DFT results

At the r²SCAN on r²SCAN+rVV10 geometries level, a surface Ir atom (bonded to 9 Ir, and to O of the adsorbate; 1.2 Å below the adsorbate-free surface's top heavy atom) beside reacted AlMe2(OiPr) (split into C4H10AlO (on Ir and O) and CH3 (on O)) on Ir(111), with a quarter layer of O in fcc hollows (2×2) (coverage 0.98 per nm²) (remark: other products may be lower) shows a Bader charge of Ir (ground state) of 0.17 e and a Bader charge of Ir (with the core hole, counting its charge) of 0.00 e.